DFT results

Compound  Symmetry  Case  Functional  Volume per atom [Å^3/atom]
Ti2MoGa  P4/mmm  -  LDA  14.9
Ti2MoZr6N3  C2/m  -2% uniaxial strain along [010]  HSE06  16.5